First-principles data

an extra F atom in amorphous Ir45Ta55, mean over cells, no tunneling
functional: PBEsol + harmonic transition-state theory on rescaled r2SCAN geometries and vibrations
remark: not checked against measurements; a site's energy may be too low, if the glass itself settled; a most stable site has a host atom moved to another place, and a lower one may have been missed; the search's rougher settings may have chosen the wrong site or path; an unconverged hop may be higher; for H in metallic glasses such barriers are mostly above the measured ones; a learned potential made the glass; may be off by several orders of magnitude
lg(D/(m²·s⁻¹)) at 25 °C: -46.6
lg(D/(m²·s⁻¹)) at 100 °C: -38.6
lg(D/(m²·s⁻¹)) at 400 °C: -24.4

tantalum(III) nitride (TaN) [P-62m, No. 189], interstitial O (O_i) diffusion, kick-out path with O replacing N, parallel to [001], the direction of lowest diffusivity
functional: PBEsol + harmonic transition-state theory on rescaled r2SCAN geometries and vibrations
remark: not checked against measurements; a lower path may have been missed
base-10 logarithm of the diffusivity D (m²/s) at 100 °C: -69.5
base-10 logarithm of the diffusivity D (m²/s) at 400 °C: -40.9
base-10 logarithm of the diffusivity D (m²/s) at 800 °C: -27.6
Arrhenius activation energy Ea of diffusion at 400 °C: 4.77 eV
log₁₀[D₀/(m² s⁻¹)] at 400 °C: -5.2

titanium disilicide (TiSi2) [Cmcm, No. 63], interstitial Br (Br_i) diffusion, Br on the Si site with that atom kicked out in the ground state, along the fastest diffusion direction, [001]
functional: r2SCAN+rVV10 + harmonic transition-state theory on rescaled r2SCAN geometries and vibrations
remark: not checked against measurements; the lowest interstitial has a host atom off its site, which may take a high barrier to reach; the small cell strains the saddle, raising its energy; the barrier for three-dimensional diffusion is at rougher settings; one hop wasn't confirmed by a DFT saddle, so a barrier may be higher; a lower path may have been missed; most of the impurity would be trapped at vacancies, so a measured diffusivity would be lower; reaching this path from the most stable site may cost more
base-10 logarithm of the diffusivity D (m²/s) at 100 °C: -28.4
base-10 logarithm of the diffusivity D (m²/s) at 400 °C: -18.8
base-10 logarithm of the diffusivity D (m²/s) at 800 °C: -14.2
Arrhenius activation energy Ea of diffusion at 400 °C: 1.62 eV
log₁₀[D₀/(m² s⁻¹)] at 400 °C: -6.7

Ti2N [P42/mnm], P migration by the interstitial mechanism, at rest P takes a site of N and pushes that atom out, in the slowest direction, within the (001) plane
functional: RPBE + harmonic transition-state theory on rescaled r2SCAN geometries and vibrations
remark: not checked against measurements; the lowest interstitial has a host atom off its site, which may take a high barrier to reach; in the undisturbed crystal it would dissolve less, bind to vacancies more strongly and perhaps move faster; one saddle of the network is mostly a move of host atoms, with an assumed prefactor; a lower path may have been missed; reaching this path from the most stable site may cost more
base-10 logarithm of the diffusivity D (m²/s) at 100 °C: -41.5
base-10 logarithm of the diffusivity D (m²/s) at 400 °C: -26.0
base-10 logarithm of the diffusivity D (m²/s) at 800 °C: -18.9
Arrhenius activation energy Ea of diffusion at 400 °C: 2.57 eV
log₁₀[D₀/(m² s⁻¹)] at 400 °C: -6.8

Ta2N [P-31m], Br migration by the interstitial mechanism, in the fastest direction, within the (001) plane
functional: r2SCAN + harmonic transition-state theory
remark: not checked against measurements; the lowest interstitial has a host atom off its site, which may take a high barrier to reach; in the undisturbed crystal it would dissolve less, bind to vacancies more strongly and perhaps move faster; the small cell strains the interstitial, raising its energy; the small cell strains the saddle, raising its energy; most of the impurity would be trapped at vacancies, so a measured diffusivity would be lower; reaching this path from the most stable site may cost more
base-10 logarithm of the diffusivity D (m²/s) at 100 °C: -16.4
base-10 logarithm of the diffusivity D (m²/s) at 400 °C: -12.5
base-10 logarithm of the diffusivity D (m²/s) at 800 °C: -10.6
Arrhenius activation energy Ea of diffusion at 400 °C: 0.65 eV
log₁₀[D₀/(m² s⁻¹)] at 400 °C: -7.6

iridium(IV) oxide (IrO2) [P4_2/mnm, No. 136], interstitial N (N_i) diffusion, stable configuration: substitutional N on the O sublattice plus the ejected O atom
functional: r2SCAN+rVV10 + harmonic transition-state theory on rescaled r2SCAN geometries and vibrations
remark: not checked against measurements; most of the impurity would be trapped at vacancies, so a measured diffusivity would be lower
base-10 logarithm of the diffusivity D (m²/s) at 100 °C: -37.6
base-10 logarithm of the diffusivity D (m²/s) at 400 °C: -23.5
base-10 logarithm of the diffusivity D (m²/s) at 800 °C: -16.9
Arrhenius activation energy Ea of diffusion at 400 °C: 2.35 eV
log₁₀[D₀/(m² s⁻¹)] at 400 °C: -5.9

wolfram (W) [Pm-3n, No. 223], interstitial He (He_i) diffusion
functional: RPBE + harmonic transition-state theory on rescaled r2SCAN geometries and vibrations
remark: not checked against measurements; rough, as the barrier is comparable to kT; most of the impurity would be trapped at vacancies, so a measured diffusivity would be lower
base-10 logarithm of the diffusivity D (m²/s) at 100 °C: -8.2
base-10 logarithm of the diffusivity D (m²/s) at 400 °C: -7.7
base-10 logarithm of the diffusivity D (m²/s) at 800 °C: -7.5
Arrhenius activation energy Ea of diffusion at 400 °C: 0.08 eV
log₁₀[D₀/(m² s⁻¹)] at 400 °C: -7.1

additional O atom in a-W2N, neglecting quantum-mechanical tunneling, mean for the set of cells
functional: r2SCAN + harmonic transition-state theory
remark: not checked against measurements; a site's energy may be too low, if the glass itself settled; a cell of the glass isn't fully settled; the settled glass's own saddles weren't calculated, which makes the barrier unsure; a most stable site has a host atom moved to another place, and a lower one may have been missed; the glass itself settled at a site, which makes this unsure; one hop may have a higher saddle; for H in metallic glasses such barriers are mostly above the measured ones; a learned potential made the glass; may be off by several orders of magnitude
lg(D/(m²·s⁻¹)) at 25 °C: -57.4
lg(D/(m²·s⁻¹)) at 100 °C: -47.2
lg(D/(m²·s⁻¹)) at 400 °C: -29.2